Q: What does r2SCAN give for polar o-Hf0.5Zr0.5O2 co-doped on the cation sublattice with Sc (9.38%) and P (9.38%) (no applied stress, one SQS realization with cell contents Hf13Zr13Sc3P3O64)?
A: The average clamped static dielectric constant is 24.2, the static dielectric constant along the long a axis at fixed strain is 19.9, the static dielectric constant along b at fixed strain is 25.9 and the κ along the polar axis c (static, fixed strain) is 26.6.

Q: What does PBEsol give for polar o-HfO2 co-doped on the cation sublattice with Mg (3.12%) and Mo (3.12%) (no applied stress, one SQS realization with cell contents Hf30MgMoO64)?
A: The average clamped static dielectric constant is 23.6, the static dielectric constant along the long a axis at fixed strain is 21.1, the static dielectric constant along b at fixed strain is 25.6 and the κ along the polar axis c (static, fixed strain) is 24.2.

Task: estimate the r2SCAN+rVV10 with PBEsol's Born charges and ε∞ result for Sr/Ta co-substituted rutile TiO2 (1 Sr and 2 Ta per 16 f.u., each replacing one Ti) (configuration: lowest energy found, geometry: stress-free, space group: P1, axes: ideal rutile with a ≤ b, single domain, 0 K, fixed strain) (remark: this method missed its lab check; the rutile cell can't hold a distortion that may lower it; the cell is polar, so this may be a frozen ferroelectric's response; undoped rutile TiO2 comes out much too soft).
Answer: orientationally averaged static dielectric constant 144, a-axis static dielectric constant 120, static dielectric constant along b 130 and static dielectric constant along c 181

Task: estimate the r2SCAN result for polar orthorhombic (Pca21) Hf0.75Zr0.25O2 with Mg on 6.25% of the cation sites and compensating vacancies on 3.12% of the O sites (stress-free, one quasi-random Hf23Zr7Mg2O62 cell).
Answer: average clamped static dielectric constant 22.1, static dielectric constant along the long a axis at fixed strain 19.3, static dielectric constant along b at fixed strain 23.1 and κ along the polar axis c (static, fixed strain) 23.9